Computed values

compound  symmetry  theory  result
La2CuNpS5  Cmc21, orthorhombic  r2SCAN  nearest-neighbour bond length d(Cu–S) 2.27 Å; nearest-neighbour bond length d(Np–S) 2.74 Å; nearest-neighbour bond length d(La–S) 2.93 Å
PbV2(P2O7)2  P-1, triclinic  r2SCAN+U  calculated band gap 1.54 eV